Computed values

Formula, Symmetry, Theory, Lowest optical-branch frequency at the BZ center (negative for an imaginary mode) [1/cm]
Al2 As7 Ga6 N1, P3m1, GFN1-xTB (tight binding), 25.58